Ba1 Pd1 Si1 Sr1 in R3m, #160 / hybrid DFT (HSE06) / E<sub>f</sub> -0.62 eV/atom
TlCdAsCl6 in P312 / MACE-MPA-0 (machine-learned potential) / E<sub>f</sub> -1.03 eV/atom
Pt1 Rh5 in P4/mmm, #123 / DFT (LDA) (remark: doubtful: it includes the strain energy of another functional's geometry) / E<sub>f</sub> 0.01 eV/atom
Au3 Ni1 in P4/mmm, #123 / DFT (PBEsol) / E<sub>f</sub> 0.03 eV/atom
anatase TiO<sub>2</sub> / BEEF-vdW / E<sub>f</sub> -3.09 eV/atom [observed: formation enthalpy -939.7 kJ/mol (anatase, 298 K)]
As1 B4 P1 Sb2 in Pmm2, #25 / SevenNet-l3i5 (machine-learned potential) / E<sub>f</sub> 0.16 eV/atom
Al1 Rb1 S4 Zn2 in I-42m, #121 / vdW-DF-cx (remark: doubtful: it includes the strain energy of another functional's geometry) / E<sub>f</sub> -1.02 eV/atom
Cd2 K1 P2 Rb1 in P-3m1, #164 / BEEF-vdW / E<sub>f</sub> -0.36 eV/atom